DFT results

With PBE, we obtain for zinc-blende ZnS (F-43m) (under biaxial strain of +2% in the (111) plane, other dimensions fixed) an ε(0) of 10. In the lab, unstrained ZnS (cubic, F-43m) shows a static permittivity of 8.2 (single crystal, free (constant stress)).